DFT-PBE run on B2 NiAl in Pm-3m finished: cell parameter a = 2.893 Å, crystallographic density D_x = 5.877 g cm⁻³, mean distance to the closest neighbouring atom = 2.505 Å, min. Ni–1NN distance = 2.505 Å, d_max from Ni to its first coordination shell = 2.505 Å [experimental value: a = 2.887 Å (B2), density 5.86 g/cm³]
non-SCC DFTB (tight binding) run on α-cristobalite silica, -0.5% uniaxial strain along [001] finished: total energy per atom referenced to zero strain = 0.037 meV atom⁻¹, uniaxial stress (tension positive) = -0.179 GPa
DFT (LDA) run on HfSnSi2O8 in I-4m2, -0.5% uniaxial strain along [001] finished: theoretical E_g (direct) = 2.652 eV
DFT (LDA) run on NaRb₃H₄ in Pmmm, +1% uniaxial strain along [010] finished: harmonic mean of the directional hole effective masses = 0.659 m0, total energy per atom referenced to zero strain = 0.211 meV atom⁻¹, uniaxial stress (tension positive) = 0.354 GPa